We ran DFT (LDA) on Ge2Ga2Te5 (P-3m1) and found that its density of states at the Fermi level is 0.345 states/eV per atom.
We ran DFT (PBEsol) on trigonal ordered Mo0.5W0.5Sb (P-3m1, trigonal) (lattice fixed to that of CrWSb2) and found that its density of states at the Fermi level is 1.016 states/eV per atom, its mean Fermi velocity is 2.889 10⁵ m/s, its spin polarisation near the Fermi level is -13.65 % and its largest spin moment on one atom is 0.577 μB.
We ran DFT (PBEsol) on MnFePt6 (P4/mmm) (+0.5% biaxial strain in the (100) plane) (remark: doubtful) and found that its density of states at the Fermi level is 0.765 states/eV per atom and its spin polarisation near the Fermi level is -0.57 %.
When trigonal VSSe (P-3m1, trigonal) is calculated with DFT (PBE), the density of states at the Fermi level is 0.223 states/eV per atom, the spin polarisation near the Fermi level is -38.00 % and the largest spin moment on one atom is 1.049 μB.
When tetragonal Ti2Fe4SnC (P4/mmm, tetragonal) (-3.6% biaxial strain parallel to (100), zero out-of-plane strain) is calculated with DFT (PBE), the density of states at the Fermi level is 0.126 states/eV per atom.
We ran RPBE on cubic antimony (Sb) (Pm-3m, cubic) and found that its density of states at the Fermi level is 0.503 states/eV per atom and its mean Fermi velocity is 15.73 10⁵ m/s.
When hexagonal RhCo (P-6m2, hexagonal) (+1.5% biaxial strain parallel to (11-20), zero out-of-plane strain) is calculated with DFT (PBE), the density of states at the Fermi level is 1.003 states/eV per atom, the mean Fermi velocity is 3.758 10⁵ m/s, the spin polarisation near the Fermi level is -39.01 %, the largest spin moment on one atom is 1.989 μB, the energy relative to the unstrained cell is 9.296 meV/atom and the mean in-plane stress, positive in tension is 7.509 GPa.
We ran DFT (PBEsol) on WC-type molybdenum phosphide and found that its density of states at the Fermi level is 0.378 states/eV per atom and its mean Fermi velocity is 6.359 10⁵ m/s.
We ran DFT (PBEsol) on hexagonal IrPd3 (P-6m2, hexagonal) (under an applied pressure of 6 GPa) and found that its density of states at the Fermi level is 1.696 states/eV per atom.
We ran DFT (PBEsol) on orthorhombic ordered Zr0.5Ti0.5Si2 (Amm2, orthorhombic) (+0.5% [010] uniaxial strain) and found that its density of states at the Fermi level is 0.200 states/eV per atom, its energy relative to the unstrained cell is 0.252 meV/atom and its uniaxial stress, positive in tension is 1.064 GPa.
When rhombohedral HfZrCSe (R3m, rhombohedral) ((0001) biaxial strain, ε = -2.4%) is calculated with DFT (PBEsol) (remark: doubtful: the smearing may have much effect on the result), the density of states at the Fermi level is 0.324 states/eV per atom.
When hexagonal MoReTe4 (P-6m2, hexagonal) is calculated with rVV10 (remark: doubtful: the k-mesh, or the interpolation on it, may be too coarse), the density of states at the Fermi level is 0.654 states/eV per atom and the spin polarisation near the Fermi level is 31.52 %.
We ran r2SCAN+rVV10 on tetragonal PdAuSb (P4/nmm, tetragonal) and found that its density of states at the Fermi level is 0.458 states/eV per atom.
When tetragonal PdPbBi (I4mm, tetragonal) ((001) biaxial strain, ε = +1.5%) is calculated with PBE+D3(BJ), the density of states at the Fermi level is 0.429 states/eV per atom, the mean Fermi velocity is 8.534 10⁵ m/s, the energy relative to the unstrained cell is 3.578 meV/atom and the mean in-plane stress, positive in tension is 1.562 GPa.
When orthorhombic ordered W0.5Mo0.5 (Cmmm, orthorhombic) ((100) biaxial strain, ε = -2%) is calculated with DFT (PBE), the density of states at the Fermi level is 0.540 states/eV per atom, the mean Fermi velocity is 7.995 10⁵ m/s, the energy relative to the unstrained cell is 22.80 meV/atom and the mean in-plane stress, positive in tension is -11.61 GPa.
When tetragonal GaAuSb (P4/nmm, tetragonal) is calculated with DFT (LDA), the density of states at the Fermi level is 0.514 states/eV per atom.